First-principles data

Formula	Space group	System	Method	Remark	Result
TiPdIrAu	I-4m2	-	PBEsol	-	orientationally averaged ρλ figure of merit 13.52 10⁻¹⁶ Ω m²; ρλ perpendicular to the c-axis 17.92 10⁻¹⁶ Ω m²; ρ_0 × λ (∥ c) 9.065 10⁻¹⁶ Ω m²; VRH Poisson's ratio 0.330; longitudinal wave speed c_L in a polycrystal 4.816 km/s; isotropic aggregate V_S 2.425 km/s
TaRhPtPd	I-4m2	-	PBEsol	-	orientationally averaged ρλ figure of merit 11.27 10⁻¹⁶ Ω m²; ρλ perpendicular to the c-axis 12.47 10⁻¹⁶ Ω m²; ρ_0 × λ (∥ c) 9.452 10⁻¹⁶ Ω m²; VRH Poisson's ratio 0.309; longitudinal wave speed c_L in a polycrystal 5.147 km/s; isotropic aggregate V_S 2.704 km/s
TaGeSe2	P-6m2	-	PBEsol	-	orientationally averaged ρλ figure of merit 17.25 10⁻¹⁶ Ω m²; ρλ perpendicular to the c-axis 13.33 10⁻¹⁶ Ω m²; ρ_0 × λ (∥ c) 41.94 10⁻¹⁶ Ω m²; VRH Poisson's ratio 0.323
CdAgCu	I4mm	-	PBEsol	-	orientationally averaged ρλ figure of merit 8.181 10⁻¹⁶ Ω m²; ρλ perpendicular to the c-axis 7.803 10⁻¹⁶ Ω m²; ρ_0 × λ (∥ c) 9.060 10⁻¹⁶ Ω m²; VRH Poisson's ratio 0.388
ZnScZr2	P4mm	-	PBEsol	-	orientationally averaged ρλ figure of merit 19.47 10⁻¹⁶ Ω m²; ρλ perpendicular to the c-axis 15.30 10⁻¹⁶ Ω m²; VRH Poisson's ratio 0.328; longitudinal wave speed c_L in a polycrystal 4.695 km/s; isotropic aggregate V_S 2.373 km/s; Debye characteristic temperature from elastic data 290.8 K
HfZnCuAl	F-43m	-	PBEsol	-	orientationally averaged ρλ figure of merit 17.57 10⁻¹⁶ Ω m²; VRH Poisson's ratio 0.356; longitudinal wave speed c_L in a polycrystal 4.490 km/s; isotropic aggregate V_S 2.124 km/s; Debye characteristic temperature from elastic data 287.8 K
ZrPd2Au	I4/mmm	-	PBEsol	-	orientationally averaged ρλ figure of merit 15.51 10⁻¹⁶ Ω m²; ρλ perpendicular to the c-axis 15.23 10⁻¹⁶ Ω m²; ρ_0 × λ (∥ c) 16.10 10⁻¹⁶ Ω m²; VRH Poisson's ratio 0.321; longitudinal wave speed c_L in a polycrystal 4.781 km/s; isotropic aggregate V_S 2.454 km/s
Ni2AuSi	P4/mmm	-	PBEsol	-	orientationally averaged ρλ figure of merit 9.213 10⁻¹⁶ Ω m²; ρλ perpendicular to the c-axis 8.139 10⁻¹⁶ Ω m²; ρ_0 × λ (∥ c) 12.52 10⁻¹⁶ Ω m²; VRH Poisson's ratio 0.363; longitudinal wave speed c_L in a polycrystal 5.035 km/s; isotropic aggregate V_S 2.334 km/s
VTa2Mo	P4/mmm	-	PBEsol	-	orientationally averaged ρλ figure of merit 5.002 10⁻¹⁶ Ω m²; ρλ perpendicular to the c-axis 4.958 10⁻¹⁶ Ω m²; ρ_0 × λ (∥ c) 5.093 10⁻¹⁶ Ω m²; VRH Poisson's ratio 0.394; longitudinal wave speed c_L in a polycrystal 4.640 km/s; isotropic aggregate V_S 1.940 km/s
NbAuAl	I4mm	-	PBEsol	-	orientationally averaged ρλ figure of merit 12.57 10⁻¹⁶ Ω m²; ρλ perpendicular to the c-axis 10.31 10⁻¹⁶ Ω m²; ρ_0 × λ (∥ c) 22.38 10⁻¹⁶ Ω m²; VRH Poisson's ratio 0.335; longitudinal wave speed c_L in a polycrystal 4.851 km/s; isotropic aggregate V_S 2.414 km/s
Sc2N	R-3m	-	PBEsol	-	orientationally averaged ρλ figure of merit 12.90 10⁻¹⁶ Ω m²; ρλ perpendicular to the c-axis 9.572 10⁻¹⁶ Ω m²; ρ_0 × λ (∥ c) 42.48 10⁻¹⁶ Ω m²; VRH Poisson's ratio 0.261; longitudinal wave speed c_L in a polycrystal 7.089 km/s; isotropic aggregate V_S 4.029 km/s
CaPtAu2	P4/mmm	-	PBEsol	-	orientationally averaged ρλ figure of merit 25.24 10⁻¹⁶ Ω m²; ρλ perpendicular to the c-axis 22.68 10⁻¹⁶ Ω m²; ρ_0 × λ (∥ c) 32.59 10⁻¹⁶ Ω m²; VRH Poisson's ratio 0.341; longitudinal wave speed c_L in a polycrystal 3.593 km/s; isotropic aggregate V_S 1.766 km/s
NbRhPtZn	I-4m2	-	PBEsol	-	orientationally averaged ρλ figure of merit 19.93 10⁻¹⁶ Ω m²; ρλ perpendicular to the c-axis 25.39 10⁻¹⁶ Ω m²; ρ_0 × λ (∥ c) 13.93 10⁻¹⁶ Ω m²; VRH Poisson's ratio 0.347
AgZr2Sn	I4/mmm	-	PBEsol	-	orientationally averaged ρλ figure of merit 11.89 10⁻¹⁶ Ω m²; ρλ perpendicular to the c-axis 9.547 10⁻¹⁶ Ω m²; VRH Poisson's ratio 0.355; longitudinal wave speed c_L in a polycrystal 4.467 km/s; isotropic aggregate V_S 2.116 km/s; Debye characteristic temperature from elastic data 260.3 K
SrMg2Pt	R3m	-	PBEsol	-	orientationally averaged ρλ figure of merit 14.47 10⁻¹⁶ Ω m²; ρλ perpendicular to the c-axis 12.80 10⁻¹⁶ Ω m²; ρ_0 × λ (∥ c) 19.59 10⁻¹⁶ Ω m²; VRH Poisson's ratio 0.328; longitudinal wave speed c_L in a polycrystal 3.411 km/s; isotropic aggregate V_S 1.727 km/s
TiRh2Sn	I4/mmm	-	r²SCAN	-	orientationally averaged ρλ figure of merit 31.75 10⁻¹⁶ Ω m²; ρλ perpendicular to the c-axis 51.63 10⁻¹⁶ Ω m²; ρ_0 × λ (∥ c) 17.94 10⁻¹⁶ Ω m²; VRH Poisson's ratio 0.327; longitudinal wave speed c_L in a polycrystal 5.559 km/s; isotropic aggregate V_S 2.819 km/s
CaYSn2	P4/mmm	-	PBEsol	-	orientationally averaged ρλ figure of merit 11.92 10⁻¹⁶ Ω m²; ρλ perpendicular to the c-axis 10.37 10⁻¹⁶ Ω m²; ρ_0 × λ (∥ c) 17.04 10⁻¹⁶ Ω m²; VRH Poisson's ratio 0.287; longitudinal wave speed c_L in a polycrystal 3.930 km/s; isotropic aggregate V_S 2.146 km/s
Zr2AgIn	P4/mmm	-	PBEsol	-	orientationally averaged ρλ figure of merit 12.50 10⁻¹⁶ Ω m²; ρλ perpendicular to the c-axis 10.06 10⁻¹⁶ Ω m²; ρ_0 × λ (∥ c) 24.28 10⁻¹⁶ Ω m²; VRH Poisson's ratio 0.317; longitudinal wave speed c_L in a polycrystal 4.558 km/s; isotropic aggregate V_S 2.360 km/s
Sc2InS	R-3m	-	PBEsol	-	orientationally averaged ρλ figure of merit 17.38 10⁻¹⁶ Ω m²; ρλ perpendicular to the c-axis 15.27 10⁻¹⁶ Ω m²; ρ_0 × λ (∥ c) 24.03 10⁻¹⁶ Ω m²; VRH Poisson's ratio 0.265; longitudinal wave speed c_L in a polycrystal 5.426 km/s; isotropic aggregate V_S 3.066 km/s
ScIrGa	P-6m2	-	PBEsol	-	orientationally averaged ρλ figure of merit 11.68 10⁻¹⁶ Ω m²; ρλ perpendicular to the c-axis 9.171 10⁻¹⁶ Ω m²; ρ_0 × λ (∥ c) 25.77 10⁻¹⁶ Ω m²; VRH Poisson's ratio 0.365; longitudinal wave speed c_L in a polycrystal 4.548 km/s; isotropic aggregate V_S 2.099 km/s
BaRhAu2	R-3m	-	PBEsol	-	orientationally averaged ρλ figure of merit 15.31 10⁻¹⁶ Ω m²; ρλ perpendicular to the c-axis 11.22 10⁻¹⁶ Ω m²; ρ_0 × λ (∥ c) 56.71 10⁻¹⁶ Ω m²; VRH Poisson's ratio 0.321
hcp Cd	P6_3/mmc	-0.75% strain applied along the [11-20] axis	PBEsol	doubtful: two programs disagree under PBEsol	orientationally averaged ρλ figure of merit 10.98 10⁻¹⁶ Ω m²
AgCu2Ti	I-4m2	-	PBEsol	-	orientationally averaged ρλ figure of merit 11.10 10⁻¹⁶ Ω m²; ρλ perpendicular to the c-axis 9.176 10⁻¹⁶ Ω m²; ρ_0 × λ (∥ c) 19.13 10⁻¹⁶ Ω m²; VRH Poisson's ratio 0.367; longitudinal wave speed c_L in a polycrystal 4.922 km/s; isotropic aggregate V_S 2.258 km/s
NiAgCu2	I-4m2	-	PBEsol	-	orientationally averaged ρλ figure of merit 8.342 10⁻¹⁶ Ω m²; ρλ perpendicular to the c-axis 8.621 10⁻¹⁶ Ω m²; ρ_0 × λ (∥ c) 7.836 10⁻¹⁶ Ω m²; VRH Poisson's ratio 0.363; longitudinal wave speed c_L in a polycrystal 4.860 km/s; isotropic aggregate V_S 2.256 km/s